amorphous InGaZnO<sub>4</sub> (a-InGaZnO<sub>4</sub>), O atom (neighbours Ga at 1.88 Å (which has 4 O), Zn at 2.04 Å (4 O), Zn at 2.04 Å (5 O), In at 2.14 Å (5 O)), no defects, quench #6, broadening = 1 eV, energy calibrated to expt. ZnO peak by r²SCAN with half a core hole (remark: such values missed their lab check; a learned potential made the glass) → O K-edge absorption onset at a cross section of 0.25 Mb 532.40 eV, centroid energy of the O K-edge absorption spectrum between 528 and 548 eV 538.84 eV, O K-edge XAS peak position (1st of 5 peaks) 535.2 eV, position of the 2nd of 5 oxygen K-edge absorption peaks 536.4 eV, O K-edge XANES peak position (peak 3 of 5) 538.2 eV, E<sub>peak</sub> (O K-edge XAS, peak 4 of 5) 539.6 eV